We ran r2SCAN on amorphous Ni50B33Mo17 (remark: a learned potential made the glass) and found that its density is 8.290 g/cm3, its mean coordination is 11.7, its mean bond distance is 2.387 Å and its formation energy E_f is -0.127 eV/atom.
When a-Se-Ge (11 at.% Ge, balance Se) is calculated with r2SCAN (remark: a learned potential made the glass), the static dielectric constant is 7.35.
When amorphous bismuth lead titanium oxide (Bi0.61Pb0.29Ti0.1O1.405) is calculated with r2SCAN+rVV10 (remark: a learned potential made the glass), the density is 7.887 g/cm3, the modulus of elasticity in tension is 36.8 GPa, the mean cation coordination number is 4.62, the mean bond distance is 2.236 Å and the formation energy E_f is -1.51 eV/atom.
We ran r2SCAN+rVV10 on a-Se-Ge-Te (33 at.% Ge and 20 at.% Te, balance Se) (remark: a learned potential made the glass) and found that its density is 4.578 g/cm3, its modulus of elasticity in tension is 17.9 GPa, its mean coordination is 2.67, its mean bond distance is 2.461 Å and its formation energy E_f is -0.126 eV/atom.
When amorphous As24Ge11.5Te56.1Se8.4 is calculated with HSE06 (remark: a learned potential made the glass), the calculated energy gap excluding band tails is 1.42 eV.
When a-Te-S-Ge (35 at.% S and 20 at.% Ge, balance Te) is calculated with r2SCAN+rVV10 (remark: a learned potential made the glass), the density is 4.355 g/cm3, the modulus of elasticity in tension is 19.3 GPa, the mean coordination is 2.45, the mean bond distance is 2.465 Å and the formation energy E_f is -0.0996 eV/atom.
When a-Se-Te-As (32 at.% Te and 16 at.% As, balance Se) is calculated with r2SCAN with HSE06's shift (remark: a learned potential made the glass), the index of refraction at 1550 nm is 3.648.
We ran r2SCAN+rVV10 on amorphous Si50K30Al10B10 oxide (remark: a learned potential made the glass) and found that its mean bond distance is 2.156 Å and its formation energy E_f is -2.83 eV/atom.
We ran r2SCAN+D3 on amorphous Sb24Ge11.5Se64.5 (remark: a learned potential made the glass) and found that its energy of formation is -0.178 eV/atom.
We ran r2SCAN+rVV10 on amorphous silicon bismuth oxide (Si0.61Bi0.39O1.805) (remark: a learned potential made the glass) and found that its density is 4.986 g/cm3, its modulus of elasticity in tension is 51.1 GPa, its mean cation coordination number is 4.25, its mean bond distance is 1.873 Å and its formation energy E_f is -2.40 eV/atom.
When a-SiON (36.7 at.% Si, 43 at.% O and 20.3 at.% N) is calculated with r2SCAN (remark: a learned potential made the glass), the static dielectric constant is 5.41.
When a-Se-Ge-As (29 at.% Ge and 24 at.% As, balance Se) is calculated with HSE06 (remark: a learned potential made the glass), the calculated energy gap excluding band tails is 1.89 eV.
When a-HfScSiON (29.8 at.% Hf, 7.9 at.% Sc, 2 at.% Si, 30.2 at.% O and 30.2 at.% N) is calculated with r2SCAN with HSE06's shift (remark: a learned potential made the glass), the calculated optical gap E_opt from Tauc extrapolation is 3.37 eV and the index of refraction at 633 nm is 2.435.
We ran r2SCAN on a-Si0.214B0.243N0.543:H (30 at.% H, ρ = 1.950 g/cm³) (remark: a learned potential made the glass) and found that its static dielectric constant is 5.14.
When a-Se-As-Te (25 at.% As and 21 at.% Te, balance Se) is calculated with r2SCAN with HSE06's shift (remark: a learned potential made the glass), the index of refraction at 1550 nm is 3.099.
When a-S-Ge-As (22 at.% Ge and 19 at.% As, balance S) is calculated with HSE06 (remark: a learned potential made the glass), the calculated energy gap excluding band tails is 2.75 eV.
We ran r2SCAN on amorphous H48Si30N22 at 2.353 g/cm³ (remark: a learned potential made the glass) and found that its static dielectric constant is 7.77.
When a-H-Si-N-O (30 at.% Si, 17 at.% N and 10 at.% O, balance H, ρ = 2.040 g/cm³) is calculated with r2SCAN+rVV10 (remark: a learned potential made the glass), the modulus of elasticity in tension is 56.2 GPa, the mean bond distance is 1.736 Å, the formation energy E_f is -0.764 eV/atom and the hydrostatic pressure P is 2.6 GPa.
We ran r2SCAN+rVV10 on amorphous H45C35Si20 at 2.298 g/cm³ (remark: a learned potential made the glass) and found that its modulus of elasticity in tension is 170 GPa, its mean bond distance is 1.814 Å, its formation energy E_f is 0.0137 eV/atom and its hydrostatic pressure P is 12 GPa.
We ran r2SCAN with HSE06's shift on amorphous Ge24Sb20Se56 (remark: a learned potential made the glass) and found that its index of refraction at 1550 nm is 3.155.
When a-Te-S-Ge (32 at.% S and 24 at.% Ge, balance Te) is calculated with r2SCAN with HSE06's shift (remark: a learned potential made the glass; this method failed a lab check: Tauc gap, between like materials), the calculated optical gap E_opt from Tauc extrapolation is 0.925 eV.
When a-Se-Ge (31 at.% Ge, balance Se) is calculated with r2SCAN+rVV10 (remark: a learned potential made the glass), the density is 4.140 g/cm3, the modulus of elasticity in tension is 15.5 GPa, the mean coordination is 2.62, the mean bond distance is 2.378 Å and the formation energy E_f is -0.183 eV/atom.
We ran r2SCAN+rVV10 on amorphous As8Te60S32 (remark: a learned potential made the glass) and found that its density is 4.791 g/cm3, its modulus of elasticity in tension is 18.3 GPa, its mean coordination is 2.27, its mean bond distance is 2.596 Å and its formation energy E_f is 0.0976 eV/atom.
When a-SiYON (29.5 at.% Si, 12.7 at.% Y, 17.3 at.% O and 40.5 at.% N) is calculated with r2SCAN+rVV10 (remark: a learned potential made the glass), the density is 3.734 g/cm3, the modulus of elasticity in tension is 153 GPa, the mean cation coordination number is 4.69, the mean bond distance is 1.988 Å and the formation energy E_f is -1.90 eV/atom.